{"formula": "HfAuCu4 intermetallic", "sg": "F-43m", "case": "P = 2 GPa", "xc": "PBEsol", "density of states within about 0.2 eV of the Fermi level [states/eV per atom]": 0.525}
{"formula": "MgScRh4 intermetallic", "sg": "F-43m", "xc": "TM", "density of states within about 0.2 eV of the Fermi level [states/eV per atom]": 0.768}